Simulation summary

| Crystal | Symmetry | Theory | Froehlich coupling parameter of the electron polaron | Electron polaron binding energy [meV] | Electron effective mass including polaronic renormalisation [m_e] | Hole Fröhlich coupling constant | Mean polar LO phonon energy [meV] |
|---|---|---|---|---|---|---|---|
| NaAl(CO3)(OH)2 | Imma, No. 74 | r²SCAN | 2.84 | 202 | 1.0 | 10.8 | 68 |